Calculated properties

According to DFT (r2SCAN), the (310) surface of Sc5SiS4 (I4/m) has a work function of 3.09 eV.